Calculated properties

r²SCAN predicts that an ultrathin sheet of HfZrSnS₆ has an ionization potential of 6.99 eV.

PBEsol+D3(BJ) predicts that a (010)-oriented ordered BeHg₀.₅Zn₀.₅Se₂ surface [No. 8] (film 3.9 angstroms in thickness) has an ionization potential of 6.03 eV.